Simulation summary

formula, space group, system, method, remark, result, observed
Cu2CdGeSe2Te2, "Fmm2, No. 42", -0.8% uniaxial strain along [100], DFT-r2SCAN, -, mean density of states in a window of roughly ±0.2 eV centred on EF 0.025 states/eV per atom; total energy per atom referenced to zero strain 0.365 meV per atom; stress along the uniaxial loading direction (positive for tension) -0.544 GPa, -
TiRu2Al5, "P2/m, No. 10", on the lattice of TiNi2Al5, DFT (LDA), -, mean density of states in a window of roughly ±0.2 eV centred on EF 0.703 states/eV per atom, -
argentic fluoride (AgF2), "Cmce, No. 64", -, DFT-r2SCAN, "doubtful: a missing or small moment may come from starting with too little spin, or none", mean density of states in a window of roughly ±0.2 eV centred on EF 0.547 states/eV per atom, -
face-centered cubic nickel, -, -, DFT-r2SCAN, -, mean density of states in a window of roughly ±0.2 eV centred on EF 1.409 states/eV per atom; average vF 3.238 10⁵ m/s; spin polarisation near the Fermi level -80.52 %; largest local magnetic moment (spin contribution) 0.757 μB, "ordered moment 0.6 μB (fcc, for Ni, 0 K, neutron diffraction)"
BaHgSn, "P6_3/mmc, No. 194", -, SCAN, doubtful, mean density of states in a window of roughly ±0.2 eV centred on EF 0.076 states/eV per atom, -
metallic silver (Ag), "Im-3m, No. 229", "+3.6% uniaxial strain along [001], other dimensions held", DFT-r2SCAN, -, mean density of states in a window of roughly ±0.2 eV centred on EF 0.272 states/eV per atom; average vF 14.47 10⁵ m/s; total energy per atom referenced to zero strain 4.078 meV per atom; stress along the uniaxial loading direction (positive for tension) 2.641 GPa, -
LaTiCu2Ni2, "P-3m1, No. 164", -, DFT-PBEsol, -, mean density of states in a window of roughly ±0.2 eV centred on EF 0.727 states/eV per atom, -
LaTiNi2Ge2, "P-3m1, No. 164", -, TM, -, mean density of states in a window of roughly ±0.2 eV centred on EF 0.642 states/eV per atom, -
MnPt7, "Cmmm, No. 65", -0.75% biaxial strain in the (001) plane, mBEEF, -, mean density of states in a window of roughly ±0.2 eV centred on EF 1.047 states/eV per atom; spin polarisation near the Fermi level 13.85 %; largest local magnetic moment (spin contribution) 4.084 μB, -
Zr2WTi2C5, R3m, -1% uniaxial strain along [0001], AM05, -, mean density of states in a window of roughly ±0.2 eV centred on EF 0.276 states/eV per atom, -
Zr2Pt3Pd3, "Pmmm, No. 47", -, WC, -, mean density of states in a window of roughly ±0.2 eV centred on EF 0.192 states/eV per atom, -
ordered Ba0.5Sr0.5MgSi, "P4mm, No. 99", -3.6% uniaxial strain along [100], BEEF-vdW, -, mean density of states in a window of roughly ±0.2 eV centred on EF 0.087 states/eV per atom; total energy per atom referenced to zero strain 8.657 meV per atom; stress along the uniaxial loading direction (positive for tension) -2.857 GPa, -
Bi2AsSe2, "C2/m, No. 12", on the lattice of Sb2AsSe2, optB88-vdW, -, mean density of states in a window of roughly ±0.2 eV centred on EF 0.075 states/eV per atom, -
CrHf2NbN4, "C2/m, No. 12", on the lattice of CrTi2NbN4, DFT-PBEsol, -, mean density of states in a window of roughly ±0.2 eV centred on EF 0.355 states/eV per atom; spin polarisation near the Fermi level -1.57 %; largest local magnetic moment (spin contribution) 0.846 μB, -
In3AuAl3Ge2, "P-62m, No. 189", +2.4% biaxial strain in the (10-10) plane, DFT-HSE06, -, "mean density of states in a window of roughly ±0.2 eV centred on EF 0.341 states/eV per atom; average in-plane normal stress (+ tensile, − compressive) 2.511 GPa", -
Y2SnC, "P6_3/mmc, No. 194", -, optB88-vdW, -, mean density of states in a window of roughly ±0.2 eV centred on EF 0.377 states/eV per atom, -